Compound & Space group & Case & Functional & Remark & Substitution energy [eV] \\
\hline
ZrTiGe & I4/mmm, #139 & Hf-for-Ti substitution, 1-in-10 replacement & rev-vdW-DF2 & doubtful: it includes the strain energy of another functional's geometry & 0.29 \\
Ag3PSe4 & Pmn21 & Au substituting for Ag (site 2 of 2), 1 in 12 & LDA & doubtful: it includes the strain energy of another functional's geometry & 0.63 \\
Mg2InCr3S8 & R-3m, #166 & Cl-for-S substitution (next to 3 Cr and 1 Mg), 1-in-16 replacement & PET-OMat-S (machine-learned potential) & not the ground state & -0.17 \\
CaRh2Ge2 & I4/mmm, #139 & Hf-for-Ca substitution, 1-in-5 replacement & rev-vdW-DF2 & doubtful: it includes the strain energy of another functional's geometry & 1.47 \\
stannite Cu2CdSnSe4 & I-42m & Pb substituting for Cu, 1 in 8 & r2SCAN+rVV10 & - & 1.12 \\
bridgmanite (MgSiO3) & Pnma, #62 & As-for-Mg substitution, 1-in-8 replacement & HSE06 & - & 8.11 \\
La2Rh5B4 & Fmmm, #69 & Pt-for-Rh substitution (site 1 of 3), 1-in-15 replacement & MACE-MPA-0 (machine-learned potential) & - & 0.16 \\
2H β-CuCNS & - & Bi-for-Cu substitution, 1-in-8 replacement & GGA-PBEsol & - & 2.41 \\
Na2AgTlF6 & R3, #146 & In-for-Tl substitution, 1-in-4 replacement & mBEEF & doubtful: it includes the strain energy of another functional's geometry & -3.18 \\
Ga3AlPAs3 & Pmm2 & Zn substituting for Al, 1 in 4 & GGA-PBEsol & doubtful & 0.94 \\
Y2Hf3Zn2 & R3m, #160 & Cd-for-Zn substitution (next to 4 Hf, 4 Y and 3 Zn), 1-in-8 replacement & r2SCAN+D3(BJ)-ATM+SOC & doubtful: it includes the strain energy of another functional's geometry & 0.32 \\
Y2Cu3InGa4 & C222 & Zn substituting for Ga (site 1 of 3), 1 in 12 & PET-OMat-S (machine-learned potential) & - & 0.41 \\
L12 TaCo3 & Pm-3m, #221 & Cu-for-Ta substitution, 1-in-8 replacement & MACE-MPA-0 (machine-learned potential) & - & 2.38 \\
orthorhombic SiSe2 & Ibam, #72 & Be-for-Si substitution, 1-in-12 replacement & r2SCAN+D3(BJ) & - & 1.82 \\
Ca3Pt2Rh2Ge4 & C2/m, #12 & In-for-Ge substitution (3-fold site), 1-in-12 replacement & r2SCAN+SOC & doubtful: it includes the strain energy of another functional's geometry & 0.68 \\
Nb2Si3C5 & P3m1, #156 & B-for-C substitution (site 3 of 5), 1-in-20 replacement & PET-MAD-S 1.6 (machine-learned potential) & - & 1.35 \\
In3N2P & Cc, #9 & Se-for-P substitution, 1-in-6 replacement & HSE06 & doubtful: it includes the strain energy of another functional's geometry & -0.19 \\
Sr2CoO2Br2 & I4/mmm, #139 & Cl-for-O substitution, 1-in-10 replacement & rVV10 & - & 2.23 \\
open-framework Si (Si24) & Cmcm & Zn substituting for Si (site 1 of 3), 1 in 60 & r²SCAN & doubtful & 1.97 \\
Zr6AuBi2 & P31m, #157 & Hf-for-Zr substitution (11-fold site), 1-in-18 replacement & GGA-PBEsol & - & 0.38 \\
In3GaAl2Sb6 & P2, #3 & Hg-for-In substitution (site 1 of 2), 1-in-6 replacement & PET-OMat-S (machine-learned potential) & - & 0.64 \\
Cu3TaSe2Te2 & Cmm2, #35 & Zn-for-Cu substitution (site 2 of 2), 1-in-12 replacement & HSE06 & doubtful: it includes the strain energy of another functional's geometry & 1.23 \\
BaIrP & P213, #198 & B-for-P substitution, 1-in-8 replacement & HSE06 & - & 3.20 \\
Mn & I-43m & Zn substituting for Mn (site 3 of 4), 1 in 29 & r²SCAN & doubtful: the cells may be in different spin or electronic states, so their differences needn't come from the stated change & 0.51 \\